Simulation summary

PET-OMAD-S (machine-learned potential) run on HfSi4C3Ge2 [Cm] finished: cell volume per atom = 14 Å³/atom